Simulation summary

VPd2 (Immm) | PBE | bulk modulus 194 GPa
ordered K₀.₅Na₀.₅TiO₂ (No. 166), u: 5.1, double counting: following, kelvin: 600 | PBEsol+DMFT at 600 K with U = 5.1 eV | magnetic-ion contribution to the states at the poorer edge of the DMFT gap (0 if there is no gap or a wide band sets it) 0.0 %
RbRhSn₃ (No. 194) | r²SCAN+rVV10 | magnetic moment per atom 0.00 μB per atom
MnCo₃Ge₂ (No. 164) | r²SCAN | maximum local magnetic moment 3.29 μ_B | μ_0M 1.01 T | modulus of the electron spin polarization P(E_F) 57 % | energy advantage of parallel spin alignment over the best alternative arrangement 58 meV per magnetic atom
Au3Br2 (Cmcm) | r²SCAN+D4 | V/N 26.4 Å^3/atom
LiCu(CN)₂ (No. 166) | r²SCAN | density 2.53 g cm⁻³ | decomposition energy (negative if stable) 264 meV atom⁻¹ | cohesive energy of the solid 5.10 eV/atom
NpOsGa (Imma) | PBE | formation energy per atom -0.09 eV/atom
Cu₂MgSnS₄ (No. 121) | HSE06 | magnetic moment per atom 0.00 μB per atom
NaFe₂O₃ (No. 164) | r²SCAN | maximum local magnetic moment 3.54 μ_B | μ_0M 0.00 T | modulus of the electron spin polarization P(E_F) 0.0 %
SbN (Pnma) | HSE06 | computed band gap 1.73 eV
CsSmS₂ (No. 166) | r²SCAN+rVV10 | density 4.82 g cm⁻³
Ba₂MnV₂O₇ (No. 113) | r²SCAN (remark: the magnetic order is undecided) | magnetic moment per atom 0.00 μB per atom
KHfAsTe (No. 160) | PBE | formation energy per atom -0.88 eV/atom
ordered Zr₀.₅Ti₀.₅S (No. 187) | r²SCAN | bulk modulus 146 GPa
YMgBC₂ (No. 12), no spin | r²SCAN | formation energy per atom -0.36 eV/atom
SrCo₂B₂ (No. 139) | r²SCAN | shear modulus 75 GPa | E 184 GPa
Yb6Ni3Al7O24 (I-43d) | r²SCAN | formation energy per atom -2.95 eV/atom
Na₂Mn₅F₁₂ (No. 1) | r²SCAN | V/N 13.7 Å^3/atom
Dy₄Ir₇Sb₆ (No. 229) | PBE | density 13.32 g cm⁻³ | decomposition energy (negative if stable) 51 meV atom⁻¹ | density of states at the Fermi level 0.39 per eV per atom
Ag₃BiS₃ (No. 160) | HSE06 | computed E_g^dir 2.25 eV
HfZr₂I₆ (No. 11) | r²SCAN+rVV10 | magnetic moment per atom 0.00 μB per atom
CsSbO₂ (No. 15) | PBE | computed band gap 2.39 eV
wurtz-stannite Li₂CdGeS₄ | r²SCAN | density 3.18 g cm⁻³ | decomposition energy (negative if stable) -11 meV atom⁻¹ | cohesive energy of the solid 3.49 eV/atom
Ca₂Hg₂FeO₅ (No. 160) | r²SCAN+U | density 6.41 g cm⁻³ | decomposition energy (negative if stable) 36 meV atom⁻¹